TiIrPtNi (space group No. 47); PET-OMat-S (machine-learned potential); formation energy: -0.71 eV per atom
Ca4Ta2O9 (space group P63/m); DFT-r2SCAN; formation energy: -3.31 eV per atom
Cd6MgSe3Te4 (space group No. 160); SevenNet-l3i5+D3(BJ) (machine-learned potential); formation energy: -0.51 eV per atom
In3BP2Sb2 (space group No. 25); PET-MAD-S 1.6 (machine-learned potential); formation energy: 0.04 eV per atom
Ba2Mg2Te3Se (space group No. 6); DFT-PBEsol; formation energy: -1.31 eV per atom
CsAuZnTe2 (space group No. 67); MS2 (remark: doubtful: it includes the strain energy of another functional's geometry); formation energy: -0.56 eV per atom
TaTi2Al4 (space group No. 139); PET-OMAD-S (machine-learned potential); formation energy: -0.26 eV per atom
CaPd2As4 (space group I4/mmm); revTPSS (remark: doubtful: it includes the strain energy of another functional's geometry); formation energy: -0.31 eV per atom
ZrCu2Ge (space group No. 194); r2SCAN+SOC; formation energy: -0.35 eV per atom
Be3CdSeTe3 (space group R3m); DFT-r2SCAN; formation energy: -0.48 eV per atom
Al2CS (space group P-4m2); DFT (LDA) (remark: doubtful: it includes the strain energy of another functional's geometry); formation energy: -0.61 eV per atom
CuGaC4P4 (space group P-43m); DFT-PBEsol; formation energy: 1.21 eV per atom
ordered Hf0.5Ti0.5Se2 (space group No. 15); rVV10; formation energy: -1.17 eV per atom
BaLaHf2O6 (space group No. 123); vdW-DF-cx (remark: doubtful: it includes the strain energy of another functional's geometry); formation energy: -3.55 eV per atom
Ta2AlW6Ti3 (space group No. 44); DFT-HSE06; formation energy: -0.02 eV per atom
MgZnCdO3 (space group No. 1); DFT (LDA); formation energy: -1.81 eV per atom